Computed values

| compound | case | theory | remark | high-frequency relative permittivity ε∞ perpendicular to c | extraordinary component of the high-frequency dielectric tensor, E ∥ c |
|---|---|---|---|---|---|
| oxygen-doped wurtzite GaN (6.25% of the anion sites) with 2.08% compensating cation vacancies | Ga47N45O3 cell at its equilibrium lattice parameters | LDA | the same calculation in r2SCAN+rVV10 missed its lab check | 5.52 | 5.68 |